Crystal & Case & Theory & Remark & Nuclear quadrupole coupling constant C_Q of ¹⁷O [MHz] \\
\hline
non-crystalline InGaZnO4 & O atom (bonded to 2 Ga and 1 Zn; 2.76 Å from the defect) at an O vacancy holding one H (charge -1; as H on metal; the missing O was bonded to 2 Ga and 1 Zn; nearest metals Ga at 1.9 Å, Zn at 2.5 Å, Ga at 2.9 Å, Ga at 3.1 Å and In at 3.6 Å) & HSE06 on r2SCAN geometries & such values missed their lab check; a learned potential made the glass; metals trap two of the electrons, and in HSE06 such forms are almost never as stable as charge +1; includes a lasting rearrangement of the glass & 5.62 \\